Calculated properties

When layered hexagonal phase of GaN containing magnesium at 12.5% and tungsten at 4.17% of the cation sites, constrained to stay flat (0 GPa, Ga40Mg6W2N48 quasirandom supercell, single configuration) is calculated with r2SCAN+rVV10, the average QTAIM atomic charge of Ga is 1.69 e, the average QTAIM atomic charge of Mg is 1.71 e, the average QTAIM atomic charge of W is 2.52 e and the average QTAIM atomic charge of N is -1.73 e. We ran r2SCAN+rVV10 on Ca/Ge co-doped rocksalt GaN with 4.17% Ca and 4.17% Ge on the cation sites (0 GPa, Ga44Ca2Ge2N48 quasirandom supercell, single configuration) and found that its average QTAIM atomic charge of Ga is 1.75 e, its average QTAIM atomic charge of Ge is 2.11 e, its average QTAIM atomic charge of Ca is 1.43 e and its average QTAIM atomic charge of N is -1.75 e. When sphalerite-type GaN with Zn and W occupying 25% and 8.33% of the cation sublattice, respectively (0 GPa, Ga32Zn12W4N48 quasirandom supercell, single configuration) is calculated with r2SCAN+rVV10, the average QTAIM atomic charge of Ga is 1.65 e, the average QTAIM atomic charge of Zn is 1.11 e, the average QTAIM atomic charge of W is 2.48 e and the average QTAIM atomic charge of N is -1.58 e. When layered hexagonal (held flat) GaN with Mg on 12.5% of the cation sites and Mo on 4.17% of the cation sites (stress-free, one quasi-random Ga40Mg6Mo2N48 cell) is calculated with r2SCAN+rVV10, the average QTAIM atomic charge of Ga is 1.69 e, the average QTAIM atomic charge of Mg is 1.71 e, the average QTAIM atomic charge of Mo is 2.27 e and the average QTAIM atomic charge of N is -1.72 e.